compound, symmetry, theory, result
Li3NiMoO5, No. 2, DFT (r2SCAN), crystal density 4.78 g/cc; formation energy with respect to competing phases 53 meV atom⁻¹; crystal binding energy relative to isolated atoms 4.93 eV atom⁻¹
Be2GeO4, No. 14, hybrid DFT (HSE06), net spin moment 0.00 μB/atom
W2O2Cl3F, No. 8, r²SCAN+rVV10, crystal density 5.98 g/cc; crystal binding energy relative to isolated atoms 5.14 eV atom⁻¹; N(E_F) 0.263 per eV per atom
MgH3SCl3, No. 6, DFT (r2SCAN), atomic volume 16.2 A^3/atom
GeAs2Te4, No. 166, DFT (r2SCAN), high-frequency dielectric constant ε_∞ 66.26
"antimony(III,V) oxide", No. 52, "r²SCAN+rVV10 with independent particles and HSE06's gap, where absorption reaches 1 per μm", E(α = 1 μm⁻¹) 3.51 eV
Sm3ZnC, No. 221, DFT (r2SCAN), crystal density 7.01 g/cc; N(E_F) 0.981 per eV per atom
As4Se5I2, No. 166, "an independent-particle absorption spectrum (r²SCAN+rVV10, shifted to HSE06's gap)", theoretical maximum solar cell efficiency for a film 100 nm thick 18.7 %; birefringence at 589 nm 1.295; 589 nm refractive index 5.63; calculated absorption onset offset E_onset − E_g 0.44 eV
KSbTe2, No. 194, r²SCAN+rVV10, heat of formation -0.60 eV atom⁻¹
Fe2P-type barium iodide, -, "r²SCAN, of the electrons alone", Δn 0.031; optical index n 2.035
orthorhombic SrNbO3, -, anisotropic Eliashberg theory in PBEsol, superconducting transition temperature from anisotropic Eliashberg theory 0.0 K
ordered K0.5Na0.5H, No. 166, hybrid DFT (HSE06), calculated bandgap energy 4.49 eV